Simulation summary

Formula	System	Functional	Remark	eQV_zz/h of the ⁹³Nb nucleus [MHz]
monoclinic zirconia	zirconium-site niobium adjacent to zirconium-site lanthanum (Nb_{Zr}–La_{Zr}), charge +1, spin 1/2, about C1 symmetry, nucleus: Nb with 7 O at 1.87 to 2.30 Å, part of the defect, 4.65 Å from the atom with the most spin	r2SCAN on HSE06 geometries	not checked against measurements; a lower, rearranged state exists; the sign means little, as η is near 1	-75.0